When SrCa3Se4 [Imma] is calculated with SOGGA, the electron effective mass m* is 0.36 m0.
When the (100) surface plane of ordered Sn$_{0.5}$Ge$_{0.5}$Te [Fdd2] (15.1 Å thick film) is calculated with MACE-MPA-0 (machine-learned potential), the surface energy σ is 0.28 J/m^2.
When the (110) surface plane of SnSi$_2$Ge$_3$ [C2/m] (7.9 Å thick hydrogen-passivated film) is calculated with SCAN+rVV10, the valence band maximum below the vacuum level is 4.68 eV.
We ran mBEEF on the (001) surface of Al [P4132] (10.4 Å film) (remark: doubtful: it includes the strain energy of another functional's geometry) and found that its surface energy σ is 0.93 J/m^2. In experiments on Al (Fm-3m), the mean surface energy is 0.98 J/m² (crystal-vapor).
When Zn$_3$NbTi$_2$ [P4/mmm] is calculated with HSE06 hybrid DFT, the density of states within about 0.2 eV of the Fermi energy is 0.633 states/eV per atom.
When the (100) surface plane of O'3-NiNaO$_2$ (10.0 Å thick film) is calculated with r2SCAN meta-GGA, the max. atomic spin moment m$_s$ is 0.855 μ_B.
When the (11-20) surface of MoAlN2 [P3m1] (4.5 Å film) is calculated with HSE06 hybrid DFT, the work function φ is 3.26 eV.
When the (110) surface plane of AuMgBa$_2$ [P4/mmm] (8.5 Å thick film) is calculated with DFT (PBEsol), the surface energy σ is 0.48 J/m^2.
When TlLiCl$_4$ [C2/m] is calculated with HSE06+D3, the mean atomic volume is 24.7 Å3/atom.
We ran r2SCAN meta-GGA on Fe$_2$Yb [P6$_3$/mmc] (remark: 4f moments left out) and found that its density of states within about 0.4 eV of the Fermi energy is 0.944 states/eV per atom, its spin polarization P close to the Fermi level is -60.96 % and its max. atomic spin moment m$_s$ is 2.380 μ_B.
When a free-standing 2D crystal of CDW phase of 1T-TiSe$_2$ (2-layer-thick film) is calculated with r2SCAN+D3(BJ), the density of states within about 0.2 eV of the Fermi energy is 0.123 states/eV per atom.
We ran optPBE-vdW on Si on the Ga site in ordered Ga$_{0.5}$Al$_{0.5}$As [P$\bar{3}$m1] (on 1 of 9 sublattice sites) and found that its density of states within about 0.4 eV of the Fermi energy is 0.365 states/eV per atom.
We ran r2SCAN+SOC on the (11-20) surface of LaPt4CuGa2 [R-3m] (8.5 Å film) and found that its work function φ is 4.47 eV.
We ran DFT (PBEsol) on Sb on the Sn site (site 1 of 2) in Sn$_6$Ru$_4$Gd [I$\bar{4}$2m] (doped with 16.7% antimony) and found that its spin polarization P close to the Fermi level is -17.48 %, its total magnetic moment per cell is 6.997 μ_B and its max. atomic spin moment m$_s$ is 6.978 μ_B.
When Ni$_3$Pt [I4/mmm] is calculated with SOGGA (remark: doubtful: it includes the strain energy of another functional's geometry), the heat of formation is -0.06 eV per atom.
When InRuI$_6$ [C2] is calculated with N12-SX, the max. atomic spin moment m$_s$ is 0.816 μ_B.
When the (100) surface plane of CoHfSi$_3$ [Cmmm] (7.6 Å thick film) is calculated with HSE06 hybrid DFT (remark: doubtful: it includes the strain energy of another functional's geometry), the surface energy σ is 2.06 J/m^2.
When Ru on the Ni site in Ni$_2$Co$_7$Hf$_3$ [C2/m] (on 1 of 6 sublattice sites) is calculated with r2SCAN meta-GGA, the unit-cell parameter a is 8.213 Å, the b lattice parameter is 4.749 Å, the unit-cell parameter c is 8.540 Å, the average distance from the dopant site to its 6 nearest neighbors is 2.487 Å and the relative change in volume per atom is 0.780 %.
We ran r2SCAN meta-GGA on KAgCl3 [C2/c] and found that its heat of formation is -1.22 eV per atom.
We ran SevenNet-l3i5 (machine-learned potential) on ordered ZnAl$_{1.5}$Ga$_{0.5}$Se$_2$S$_2$ [P222] and found that its shear sound speed (polycrystalline) is 2.611 km s⁻¹ and its Debye temperature derived from elastic moduli is 304.7 K.
We ran DFT (PBEsol) on a neutral Mo-on-Nb antisite in NbW2Mo5 [I4/mmm] (32-atom cell) and found that its density of states within about 0.4 eV of the Fermi energy is 0.532 states/eV per atom.
We ran r2SCAN meta-GGA on Ga$_2$Zr$_2$Ti [P4/mbm] and found that its bulk modulus K is 120 GPa.
We ran HSE12s on a free-standing 2D crystal of CoCl$_3$ [R$\bar{3}$] (1 monolayer) and found that its calculated direct band gap is 3.849 eV.
When the (100) surface plane of VCoO$_4$ [Cmcm] (8.1 Å thick film) is calculated with r2SCAN meta-GGA (remark: doubtful), the max. atomic spin moment m$_s$ is 0.584 μ_B.